DFT results

compound, functional, remark, "HTS − H_reactants at 298 K, single step [kJ/mol]"
gas-phase reaction SiF3(OiPr) → SiHF3 + Me2CO, ωB97M(2)//PBE0-D3(BJ), not checked against measurements, 288.8